DFT results

silanol-terminated SiO$_{2}$ (α-cristobalite, (101) face) with 4.9 single ≡Si–OH sites per nm², O atom (in Cl3GaHHfO2; bonded to H and Ga; accepting an H bond from O) of the adsorbed product of the step Ga-O-H* + HfCl4 → Ga-O-HfCl3* + HCl (earlier: GaMe3 binds at O-H and loses Me as CH4, then H2O replaces the grafted group's Me with OH, releasing CH4 (twice)), coverage 0.61 per nm² by HSE06 ΔSCF on r2SCAN+rVV10 geometries (remark: its lab check passed, but had no case like this; the product may have lower forms) => O 1s binding energy (referenced to the vacuum level of the adsorbate-free surface, calibrated to one measured line) 537.84 eV, O 1s chemical shift referenced to the substrate's own O 1s line -0.11 eV